compound; symmetry; case; functional; result
tetragonal WLiSbO₆; #113; -; r2SCAN; net spin moment 0.00 μB/atom
monoclinic Al₂Hg₃Mg₂Li₂S₉; #8; -; r²SCAN+rVV10; "modulus of rigidity (G) 19 GPa; modulus of elasticity 50 GPa"
monoclinic W₂TaKTe₃; #11; (100) slab; r²SCAN+rVV10; γ_surf 0.29 J m-2
tetragonal TcW₈Si; #129; -; r2SCAN; "crystallographic density Dx 17.24 g/cc; ΔE vs. competing phases 23 meV/atom; cohesion energy 7.55 eV atom⁻¹; electronic density of states at the Fermi level N(EF) 0.43 per eV per atom"
trigonal Y₂C; #164; (01-12) slab; r2SCAN; γ_surf 0.99 J m-2
hexagonal Bi₃Pt₂Ni; #194; (11-20) slab; r2SCAN; "r²SCAN ΔE_ads(H) -0.37 eV; r²SCAN ΔE_ads(S) -0.94 eV; hydrogen adsorption energy minus sulfur adsorption energy with the r2SCAN meta-GGA functional 0.57 eV"
monoclinic Ta₃₂Se₅S₈; #12; -; r²SCAN+rVV10; "flatness of the equilibrium crystal shape 5.28; weighted surface energy of the Wulff shape 0.76 J m-2"
orthorhombic Co₂BeO₄; #62; -; r²SCAN+U; net spin moment 0.00 μB/atom